First-principles data

ordered Mg0.8Zn0.2O [C2/m]; G0W0 from r²SCAN, before the exciton; calculated band gap by G0W0, before the exciton 6.52 eV
zabuyelite (Li2CO3) [C2/c]; G0W0 from r²SCAN, before the exciton; calculated band gap by G0W0, before the exciton 9.59 eV
Ruddlesden-Popper Ba2SnO4 [I4/mmm]; G0W0 from r²SCAN, before the exciton; calculated band gap by G0W0, before the exciton 4.79 eV
NaInSi2O6 [C2/c]; G0W0 from r²SCAN, before the exciton; calculated band gap by G0W0, before the exciton 6.96 eV
tetragonal scheelite BiVO4 [I41/a]; G0W0 from r²SCAN, before the exciton; calculated band gap by G0W0, before the exciton 3.50 eV
Li2ZnSnS4 [Pc]; G0W0 from r²SCAN, before the exciton; calculated band gap by G0W0, before the exciton 4.03 eV
MgB2C2 [Pnnm]; G0W0 from r²SCAN, before the exciton; calculated band gap by G0W0, before the exciton 2.36 eV
Y6WO12 [R-3]; G0W0 from r²SCAN, before the exciton; calculated band gap by G0W0, before the exciton 5.20 eV
ScSbO3 [Pmmn]; G0W0 from r²SCAN, before the exciton; calculated band gap by G0W0, before the exciton 3.96 eV
Ba3SrNb2O9 [P-3m1]; G0W0 from r²SCAN, before the exciton; calculated band gap by G0W0, before the exciton 4.91 eV
ZrGe2O6 [P-31m]; G0W0 from r²SCAN, before the exciton; calculated band gap by G0W0, before the exciton 5.89 eV
InPS4 [I-4]; G0W0 from r²SCAN, before the exciton; calculated band gap by G0W0, before the exciton 3.89 eV
HfSe2Br2 [C2/m]; G0W0 from r²SCAN, before the exciton; calculated band gap by G0W0, before the exciton 2.51 eV
SbB3O6 [C2]; G0W0 from r²SCAN, before the exciton; calculated band gap by G0W0, before the exciton 6.55 eV
Hf3SiO8 [I-42m]; G0W0 from r²SCAN, before the exciton; calculated band gap by G0W0, before the exciton 6.91 eV
ordered CdSnAs0.5P1.5 [C2]; G0W0 from r²SCAN, before the exciton; calculated band gap by G0W0, before the exciton 0.93 eV
Ag(SO2)(AsF6) [P21/c]; G0W0 from r²SCAN, before the exciton; calculated band gap by G0W0, before the exciton 6.49 eV
AsTeS2 [P1]; G0W0 from r²SCAN, before the exciton; calculated band gap by G0W0, before the exciton 1.81 eV
ilmenite NaBiO3; G0W0 from r²SCAN, before the exciton; calculated band gap by G0W0, before the exciton 3.22 eV
Ca2PO3N [Pnma]; G0W0 from r²SCAN, before the exciton; calculated band gap by G0W0, before the exciton 6.65 eV
gugiaite (Ca2BeSi2O7); G0W0 from r²SCAN, before the exciton; calculated band gap by G0W0, before the exciton 8.34 eV
SrIn2O4 [Pnma]; G0W0 from r²SCAN, before the exciton; calculated band gap by G0W0, before the exciton 3.86 eV
MgCd2Se3 [Imm2]; G0W0 from r²SCAN, before the exciton; calculated band gap by G0W0, before the exciton 2.59 eV
beta-HfMo2O8; G0W0 from r²SCAN, before the exciton; calculated band gap by G0W0, before the exciton 4.98 eV